Simulation summary

1. Ti3RuC (space group P4/mmm): DFT (r2SCAN) ρ 6.31 g cm⁻³, formation energy with respect to competing phases 57 meV per atom, E_coh 6.33 eV atom⁻¹, Fermi-level density of states 0.75 per eV per atom